DFT results

## ZnTe (space group F-43m), Ni on Zn's site
r²SCAN+rVV10 results
Bader charge of the Ni atom (defect charge 0): 0.42 e
Bader charge of the Ni atom (defect charge -1): 0.22 e
Bader charge of the Ni atom (defect charge -2): -0.07 e